Computed values

| Formula | Space group | Theory | Result |
|---|---|---|---|
| rhombohedral lead cadmium fluoride (Pb4CdF10) | R-3m | r2SCAN shifted to the HSE06 gap | n_⊥c (λ = 589 nm) 1.79; index of refraction along c at a wavelength of 589 nm 1.80 |
| Tl6Br5F | C2/m | r2SCAN+rVV10 shifted to the HSE06 gap | principal refractive index at 589 nm (axis inclined 24° to c) 2.40; index of refraction along b at a wavelength of 589 nm 2.43; index of refraction at 589 nm along a principal axis tilted 47° from a 2.46 |
| orthorhombic potassium sodium thallium phosphide (K2NaTlP2) | Ibam | r2SCAN+rVV10 shifted to the HSE06 gap | index of refraction for a-polarized light (589 nm) 3.45; index of refraction along b at a wavelength of 589 nm 3.43; index of refraction along c at a wavelength of 589 nm 3.65 |
| SrCu2S2 | I4/mmm | r2SCAN shifted to the HSE06 gap | n_⊥c (λ = 589 nm) 3.01; index of refraction along c at a wavelength of 589 nm 3.08 |
| monoclinic InSb2Se4Br | C2/m | r2SCAN+rVV10 shifted to the HSE06 gap | principal refractive index at 589 nm (axis inclined 3° to c) 3.67; refractive index at 589 nm nearly parallel to a* 4.65; index of refraction along b at a wavelength of 589 nm 5.11 |
| monoclinic ordered SnSe0.5S1.5 | Cm | r2SCAN+rVV10 shifted to the HSE06 gap | refractive index at 589 nm nearly parallel to a* 3.00; principal refractive index at 589 nm (axis inclined 9° to c) 3.06; index of refraction along b at a wavelength of 589 nm 3.08 |
| orthorhombic BaSb2O6 | Fddd | r2SCAN shifted to the HSE06 gap | index of refraction for a-polarized light (589 nm) 1.86; index of refraction along b at a wavelength of 589 nm 1.84; index of refraction along c at a wavelength of 589 nm 1.84 |
| monoclinic silver aluminum telluride (AgAl5Te8) | C2 | r2SCAN+rVV10 shifted to the HSE06 gap | principal refractive index at 589 nm (axis inclined 7° to c) 3.02; refractive index at 589 nm nearly parallel to a* 3.04; index of refraction along b at a wavelength of 589 nm 3.11 |
| triclinic C14H16O5 | P-1 | r2SCAN+rVV10 shifted to the HSE06 gap | refractive index at 589 nm in a direction 34° from the b axis 1.58; index of refraction at 589 nm along a principal axis tilted 18° from a 1.72; principal refractive index at 589 nm (axis inclined 26° to c) 1.81 |
| Sr2AgF6 | Cmce | r2SCAN shifted to the HSE06 gap | index of refraction for a-polarized light (589 nm) 1.59; index of refraction along b at a wavelength of 589 nm 1.54; index of refraction along c at a wavelength of 589 nm 1.54 |
| rhombohedral francium lanthanum sulfide (FrLaS2) | R-3m | r2SCAN+rVV10 shifted to the HSE06 gap | n_⊥c (λ = 589 nm) 2.29; index of refraction along c at a wavelength of 589 nm 2.21 |
| monoclinic aluminum chromium selenide (AlCrSe3) | P2_1/m | r2SCAN+rVV10 shifted to the HSE06 gap | principal refractive index at 589 nm (axis inclined 23° to c) 3.07; index of refraction at 589 nm along a principal axis tilted 30° from a 3.25; index of refraction along b at a wavelength of 589 nm 3.44 |
| monoclinic C10H18N8S2 | C2/c | r2SCAN+rVV10 shifted to the HSE06 gap | principal refractive index at 589 nm (axis inclined 8° to c) 1.65; index of refraction along b at a wavelength of 589 nm 1.71; refractive index at 589 nm nearly parallel to a* 1.85 |
| rhombohedral Li2ZnGeF6 | R3 | r2SCAN shifted to the HSE06 gap | n_⊥c (λ = 589 nm) 1.66; index of refraction along c at a wavelength of 589 nm 1.65 |
| monoclinic PdSeO4 | C2/c | r2SCAN shifted to the HSE06 gap | index of refraction along b at a wavelength of 589 nm 1.90; index of refraction at 589 nm along a principal axis tilted 34° from a 1.99; principal refractive index at 589 nm (axis inclined 27° to c) 2.10 |
| orthorhombic PdAsS | Pbcn | r2SCAN+rVV10 shifted to the HSE06 gap | index of refraction for a-polarized light (589 nm) 3.78; index of refraction along b at a wavelength of 589 nm 4.86; index of refraction along c at a wavelength of 589 nm 4.38 |